crystal, system, method, remark, "depth of the projectile (below the host's highest atom, negative above it) [Å]"
bromine-terminated silicon (100) in the 2×1 reconstruction (one Br at each end of every dimer), "one impact of a neutral 50 eV Ar atom, incident at 30° from the normal, on a line that passes 1.73 Å from Br 2.1 Å above the top and 1.54 Å from Si 1.2 Å below the top, slab at 0 K, at the moment of the greatest force on the projectile", r2SCAN molecular dynamics, "the slab is thin for this impact; one trajectory, not a mean", 1.44